Compound & Space group & Functional & Remark & Shear modulus (Hill average) [GPa] & Young's modulus (Hill average) [GPa] & Elastic constant C11 [GPa] & Elastic constant C12 [GPa] & Elastic constant C13 [GPa] & Elastic constant C33 [GPa] \\
\hline
rhombohedral RuInF$_{6}$ & R-3m & DFT-r2SCAN & not the ground state & 7.40 & 18.95 & 28.98 & 15.84 & 2.89 & 29.57 \\